Calculated properties

Ti₂WIn (space group P4/mmm, #123) (+1% uniaxial strain along [110]) was studied in DFT-PBEsol, where its average volume per atom equals 17.0 Å³/atom.